{"formula": "missing O atom with 2 H atoms added, near the boundary of monoclinic HfO2(001) on amorphous SiO2", "case": "z = 1.5 Å into m-HfO2, with z = 0 at interface 1", "xc": "r²SCAN", "remark": "one site in one model; a metastable level in HSE06; the same calculation in HSE06 missed its lab check", "ε(+2/+1) − E_VBM (monoclinic HfO2) [eV]": 3.89, "ε(+1/0) − E_VBM (monoclinic HfO2) [eV]": 1.97}